DFT results

According to rVV10, HfPtSe2Te2 [C2/m] has an electronic DOS in a window of about ±0.4 eV centered on the Fermi energy of 0.256 states/eV per atom.
According to rMS-RPBEl, HfMoO6W [P312] has a net spin moment of 0.22 μB per atom.
According to r2SCAN, BrCa2H3 [P-3m1] (remark: without LO-TO splitting) has a highest Γ-point phonon frequency of 1085 cm-1.
According to PBEsol, TaNbAu2 [P4/mmm] has a lowest zone-centre optic mode frequency (negative when imaginary) of 91.96 cm-1, a phonon contribution to the basal-plane electrical resistivity at 300 K of 12.26 micro-ohm cm, a phonon-limited electrical resistivity ρ_c at 300 K of 21.69 micro-ohm cm, an electron-phonon interaction constant lambda of 0.532 and an electron mean free path at 300 K of 6.202 nm.
At the r²SCAN+D3(BJ)-ATM level, Ba2Cd3O6Zn [C2] (remark: doubtful) shows a ⟨ε_∞⟩ of 4.725 and a direction-averaged n(0) of 2.174.
According to PBEsol, F6In2Zr [C2/m] has a heat of formation of -2.80 eV atom⁻¹.
At the PBEsol level, C2SiTi2W [P-6m2] shows an elastic modulus C33 of 370.6 GPa, an elastic modulus C44 of 181.9 GPa, a Poisson's ratio (Hill) of 0.244, a polycrystalline longitudinal elastic wave velocity v_l of 7.297 km/s, a shear sound speed (polycrystalline) of 4.249 km/s and a Debye temperature from elastic constants of 618.4 K.
According to HSE03, Co2Ge2Zr [I4/mmm] (+1.6% biaxial strain in (110), no Poisson relaxation) has a theoretical bandgap energy of 0.00 eV.
According to HSE03, CaPd2AgZn2 [P-3m1] has a compression modulus of 67 GPa.
According to PBEsol, CaCu2ScTa [I-4m2] has a compression modulus of 83 GPa.
According to PET-OMat-S (machine-learned potential), Hf3MoC4 [Pmmm] (remark: without LO-TO splitting) has a highest Γ-point phonon frequency of 683 cm-1.
According to PBEsol, CaPbSnTe3 [Imm2] has a lowest zone-centre optic mode frequency (negative when imaginary) of 40.65 cm-1.
At the PBEsol level, InLaSe3 [Pnma] shows a hole eff. mass (directional harmonic avg.) of 0.347 m_e, a shear modulus (VRH average) of 20.76 GPa, a Young's modulus E in the Hill approximation of 55.53 GPa, a Poisson's ratio (Hill) of 0.338 and a polycrystalline longitudinal elastic wave velocity v_l of 3.663 km/s.
According to HSE06, Ag2CdS3SeSi [Cm] has a theoretical bandgap energy of 1.85 eV.
At the MACE-MPA-0 (machine-learned potential) level, Ca8N2Sb2TeSe [Amm2] shows a lowest zone-centre optic mode frequency (negative when imaginary) of 71.49 cm-1.
At the MACE-MPA-0 (machine-learned potential) level, Cu2V [Immm] shows a heat of formation of 0.14 eV atom⁻¹.
At the DSH level, S2Sb [C2] shows a theoretical bandgap energy of 1.62 eV.
According to PET-OMat-S (machine-learned potential), N4WZn3 [I-42m] has an average volume per atom of 12.6 A^3/atom.
At the PBEsol level, BaSe2Sr5Te4 [C2/m] shows a low-frequency dielectric constant of 12.2.
At the r2SCAN level, HgMgC4N4S4 [I-4] shows a D_calc of 2.663 g cm⁻³, an average distance from each atom to its closest neighbor of 1.465 Å, a lattice parameter a of 11.35 Å and an average distance from the Mg site to its 4 nearest neighbors of 2.029 Å.
At the CAM-B3LYP level, F6FeLa [Fm-3m] (+1.6% biaxial strain in (110), no Poisson relaxation) (remark: without LO-TO splitting) shows a highest Γ-point phonon frequency of 587 cm-1.
According to HISS+SOC, ordered TiIn0.5Al0.5 [I-4m2] has an electronic DOS in a window of about ±0.2 eV centered on the Fermi energy of 0.325 states/eV per atom and an avg. Fermi velocity v_F of 3.252 10⁵ m/s.
According to SevenNet-l3i5 (machine-learned potential), GaNSc2Y [P4/mmm] has a shear modulus (VRH average) of 51.53 GPa, a Young's modulus E in the Hill approximation of 131.6 GPa, an elastic modulus C11 of 191.0 GPa, an elastic modulus C12 of 61.87 GPa, an elastic modulus C13 of 49.46 GPa and an elastic modulus C33 of 183.9 GPa.
At the HSE06 level, Mg2OTe3Zn2 [Cm] shows a theoretical bandgap energy of 0.72 eV.